1. In(101) [I4/mmm] grown on LaPd<sub>3</sub>(111) [Pm-3m], lattice match 4: r2SCAN+rVV10 separation work 2.16 J/m^2, closest atomic contact across the interface 2.65 Å, contact potential difference Φ(In) − Φ(LaPd<sub>3</sub>) 0.299 eV
2. film of Cu<sub>2</sub>HgGeS<sub>4</sub>(110) [I-42m] on ScTaO<sub>4</sub>(110) [P2/c]: r2SCAN+rVV10 with HSE06 band edges valence band step from ScTaO<sub>4</sub> to Cu<sub>2</sub>HgGeS<sub>4</sub> 2.56 eV, conduction band step from ScTaO<sub>4</sub> to Cu<sub>2</sub>HgGeS<sub>4</sub> -2.15 eV
3. Na<sub>x</sub>Ag<sub>1−x</sub>TaO<sub>3</sub> (x = 0.5)/Sr<sub>0.5</sub>Ca<sub>0.5</sub>Sn<sub>0.25</sub>Ti<sub>0.75</sub>O<sub>3</sub> on K<sub>0.5</sub>Ag<sub>0.5</sub>TaO<sub>3</sub>(001): a dielectric-dependent hybrid with spin–orbit coupling valence band step from Sr<sub>0.5</sub>Ca<sub>0.5</sub>Sn<sub>0.25</sub>Ti<sub>0.75</sub>O<sub>3</sub> to Na<sub>0.5</sub>Ag<sub>0.5</sub>TaO<sub>3</sub> 0.428 eV, theoretical bandgap of Na<sub>0.5</sub>Ag<sub>0.5</sub>TaO<sub>3</sub> 3.62 eV, theoretical bandgap of Sr<sub>0.5</sub>Ca<sub>0.5</sub>Sn<sub>0.25</sub>Ti<sub>0.75</sub>O<sub>3</sub> 3.94 eV
4. Pca21 ZrO2(110) on Fm-3m PbSe(110): r2SCAN+rVV10 with HSE06 band edges valence band step from PbSe to ZrO<sub>2</sub> -3.01 eV, conduction band step from PbSe to ZrO<sub>2</sub> 2.18 eV
5. P63/mmc MoS2(0001) on I-42d CuBS2(110): r2SCAN+rVV10 separation work 0.272 J/m^2, closest atomic contact across the interface 3.24 Å, dipole-induced potential shift at the interface 0.139 eV
6. Si<sub>0.65625</sub>Ge<sub>0.3125</sub>Sn<sub>0.03125</sub>/Si<sub>1−x</sub>Sn<sub>x</sub> (x = 0.0625) on Si<sub>0.75</sub>Ge<sub>0.25</sub>(001): HSE06 with spin–orbit coupling conduction band step from Si<sub>0.65625</sub>Ge<sub>0.3125</sub>Sn<sub>0.03125</sub> to Si<sub>0.9375</sub>Sn<sub>0.0625</sub> -0.109 eV, valence band step from Si<sub>0.9375</sub>Sn<sub>0.0625</sub> to Si<sub>0.65625</sub>Ge<sub>0.3125</sub>Sn<sub>0.03125</sub> 0.190 eV, theoretical bandgap of Si<sub>0.65625</sub>Ge<sub>0.3125</sub>Sn<sub>0.03125</sub> 0.887 eV, theoretical bandgap of Si<sub>0.9375</sub>Sn<sub>0.0625</sub> 0.967 eV
7. corundum-structured Al<sub>2</sub>O<sub>3</sub>(0001) with a Sb(0001) overlayer: r2SCAN+rVV10 (remark: this method failed a lab check: a work of adhesion's change between two substrates) ideal work of separation (W<sub>sep</sub>) 0.430 J/m^2, metal–substrate work of adhesion W<sub>a</sub> (not exceeding 2σ_metal) 0.429 J/m^2
8. Fm-3m Al(110) on Fd-3m MgAl2O4(110): r2SCAN+rVV10 closest atomic contact across the interface 1.75 Å, dipole-induced potential shift at the interface 0.620 eV
9. Fm-3m Au(111) on I41/a SrAu2O4(110): r2SCAN+rVV10 with HSE06 band edges (remark: this method failed a lab check: a barrier's change between two metals on one substrate) barrier height Φ<sub>Bn</sub> 1.82 eV, barrier height Φ<sub>Bp</sub> 1.31 eV
10. Pd<sub>4</sub>S(001) [P-42<sub>1</sub>c] contact on BN(100) [F-43m]: r2SCAN+rVV10 with HSE06 band edges (remark: this method failed a lab check: a barrier's change between two metals on one substrate) barrier height Φ<sub>Bn</sub> 3.49 eV, barrier height Φ<sub>Bp</sub> 2.30 eV
11. TaN/SiGe(001): r2SCAN with HSE06 band edges (remark: this method failed a lab check: a barrier's change between two nitrides or other such compounds on Si or Ge) barrier height Φ<sub>Bn</sub> 0.976 eV, barrier height Φ<sub>Bp</sub> 0.0588 eV
12. monolayer Bi<sub>2</sub>Se<sub>3</sub> contacted by Tl(0001): r2SCAN+rVV10 with HSE06 band edges (remark: this method failed a lab check: a barrier's change between two contacts, against spectra) barrier height Φ<sub>Bp</sub> 1.82 eV
13. VRh<sub>3</sub>(100) [Pm-3m] grown on Cu(100) [Fm-3m]: r2SCAN+rVV10 separation work 3.86 J/m^2, closest atomic contact across the interface 2.42 Å, contact potential difference Φ(VRh<sub>3</sub>) − Φ(Cu) 0.440 eV
14. Re(10-10) [P6<sub>3</sub>/mmc] grown on FeSn<sub>2</sub>(110) [I4/mcm]: r2SCAN+rVV10 separation work 3.57 J/m^2, closest atomic contact across the interface 2.60 Å, contact potential difference Φ(Re) − Φ(FeSn<sub>2</sub>) 0.345 eV
15. Co3Ir2 (space group C2/m): r²SCAN magnetic moment per atom 1.41 μ_B/atom
16. Cu<sub>3</sub>VS<sub>4</sub>(110) [P-43m] grown on TaON(100) [P2<sub>1</sub>/c]: r2SCAN+rVV10 separation work 0.705 J/m^2, closest atomic contact across the interface 1.92 Å, dipole-induced potential shift at the interface -0.576 eV